{"formula": "GeBiTe2", "sg": "P2/m", "case": "(110) surface, 9.2 Å film", "xc": "DFT-PBE", "computed band-gap energy [eV]": 0.00}
{"formula": "Ag2Cu2ZnCd", "sg": "Imm2", "xc": "DFT-PBEsol", "computed band-gap energy [eV]": 0.00}
{"formula": "B2 CoAl", "sg": "Pm-3m", "case": "(110) surface, 18.1 Å film", "xc": "DFT (LDA)", "computed band-gap energy [eV]": 0.00, "measured": "bulk CoAl (Pm-3m): band gap = 0 eV (metallic, no gap)"}
{"formula": "(001)-oriented MnRuP2 surface", "sg": "P2_1/m", "case": "12.0 Å film", "xc": "DFT-PBE", "remark": "doubtful", "computed band-gap energy [eV]": 0.00}
{"formula": "AgLiS", "sg": "F-43m", "xc": "DFT-PBE", "computed band-gap energy [eV]": 0.49}
{"formula": "alpha-quartz silicon(IV) oxide", "sg": "P3_221", "xc": "HSE06@PBE", "computed band-gap energy [eV]": 7.53, "measured": "band gap = 9.0 eV (quartz, approximate)"}
{"formula": "Mo2Co", "sg": "I4/mcm", "xc": "DFT-PBE", "computed band-gap energy [eV]": 0.00}
{"formula": "boron nitride (BN)", "sg": "F-43m", "case": "(110) slab, 5.1 Å film", "xc": "HSE06@PBE", "computed band-gap energy [eV]": 4.06, "measured": "bulk BN (cubic, F-43m): band gap = 6.4 eV"}
{"formula": "M'-LuTaO4", "sg": "P2/c", "xc": "DFT-HSE06", "computed band-gap energy [eV]": 5.74}
{"formula": "AlZr2NbO8", "sg": "I-4", "xc": "DFT-PBE", "computed band-gap energy [eV]": 2.98}
{"formula": "CuInO2", "sg": "P3m1", "case": "(11-20) surface, 6.9 Å film", "xc": "revPBE", "computed band-gap energy [eV]": 0.00}
{"formula": "Pb4SnSe5", "sg": "I4/mmm", "case": "(110) surface, 6.1 Å film", "xc": "DFT-PBEsol", "computed band-gap energy [eV]": 0.87}